Q: What does transition-state theory on rev-vdW-DF2//r²SCAN+rVV10 give for the reaction SiH3CH3(g) → SiH2CH3* + H* (dissociative adsorption) at the two atoms of one dimer (bare Si and bare Si) on clean Si(001)-(2×1) under +1.5% biaxial strain (lateral cell area of 2.44 nm²) (remark: r2SCAN+rVV10 missed its lab check on barriers)?
A: The log10 of the rate in s⁻¹ per unoccupied site for gas-phase reactant at 1 Torr crossing the barrier at 400 °C is 3.1, the log10 of the rate in s⁻¹ per unoccupied site for gas-phase reactant at 1 Torr crossing the barrier at 600 °C is 2.8, the log10 of the rate in s⁻¹ per unoccupied site for gas-phase reactant at 1 Torr crossing the barrier at 800 °C is 2.7, the log10 of the rate in s⁻¹ per unoccupied site for gas-phase reactant at 1 Torr crossing the barrier at 1000 °C is 2.7, the base-10 logarithm of the rate constant (s⁻¹) at 400 °C, with the adsorbed state as the initial state is 10.0 and the base-10 logarithm of the rate constant (s⁻¹) at 600 °C, with the adsorbed state as the initial state is 10.5.

Q: What does ωB97M-V/C-PCM//B3LYP-D4 with no outer waters and a literature proton hydration energy give for the deprotonation of aqueous [Cr(H2O)6]³⁺ to give [Cr(OH)(H2O)5]²⁺ and H⁺ (remark: the same calculation in ωB97M-V/SMD missed its lab check)?
A: The negative base-10 logarithm of the acid dissociation constant at 25 °C is -12.9.

Task: estimate the rev-vdW-DF2 result for the reaction Ni(acac)2* + H* → Ni(acac)* + Hacac* on Ni/Si-terminated NiSi(111) precovered with 2.6 H per nm² (1.54 nm² cell, Hacac: acetylacetone (enol), acac: acetylacetonate) (remark: this method missed its lab check on clean surfaces' barriers; only an estimate, as no saddle converged; it binds differently on the clean surface; the clean surface's cell may differ in width; the clean surface's value is doubtful).
Answer: difference in gas-referenced transition-state energy between the covered and clean surfaces (covered − clean) 1.25 eV

Q: What does HISS give for interstitial oxygen in amorphous indium gallium zinc oxide (In:Ga:Zn = 3:1:2) (local structure when q = 0: peroxide unit, one O bound to Ga/In at 1.86/2.27 Å, the other to Zn/In at 2.02/2.32 Å) (remark: a learned potential made the glass; not checked against measurements, and a related check on crystals missed; a single hole may be bound too weakly; one site in one model)?
A: The effective correlation energy U is -1.01 eV.

Q: What does HSE06 give for a phosphorus-on-oxygen substitution in quartz-type germania (remark: a charge may not be stable; the host's gap may be too narrow; not checked against measurements)?
A: The transition level (4+/3+) above Ev is 1.48 eV and the transition level (4+/3+) below Ec is 4.37 eV.

Task: estimate the r²SCAN + T-matrix and Boltzmann transport result for interstitial magnesium in zinc-blende gallium(III) arsenide (1×10²⁰ cm⁻³ of defects in the +2 charge state, neglecting phonon-carrier scattering) (remark: this method missed its lab check on dopants that give free carriers; the defect's scattering is probably a little low).
Answer: phonon thermal conductivity at 200 K 43.9 W m-1 K-1, phonon thermal conductivity at 400 K 23.0 W m-1 K-1 and phonon thermal conductivity at 600 K 15.6 W m-1 K-1

Task: estimate the r²SCAN+rVV10 result for charge-compensated Er-doped tetragonal HfO2 (P42/nmc) with Er on 6.25% of cation sites and vacancies on 1.56% of O sites (in-plane lattice fixed to the polar phase's (111) plane at +2% biaxial strain, most stable orientation of this phase, one Hf30Er2O63 special quasirandom structure) (remark: the tetragonal cell is distorted, and is tetragonal only on average).
Answer: mean Z* of Er 3.92 e, mean Z* of Hf 5.17 e and mean Z* of O -2.59 e

Q: What does r²SCAN give for sulfur at the coincidence-lattice interface between the (001) faces of Mo and TiN (minimum-energy site, areal solute density 1/0.79 nm⁻², commensurate 8:9 surface cells, θ = 45°, ε(TiN) = -0.7%, -0.7%) (remark: an idealized interface, with no sites tried inside the TiN)?
A: The shortest S-Mo distance from the solute is 2.66 Å, the shortest S-Ti distance from the solute is 2.66 Å, the shortest S-N distance from the solute is 3.30 Å, the Bader charge of the sulfur solute is -1.18 e and the Voronoi volume VV of solute S is 16.1 Å³.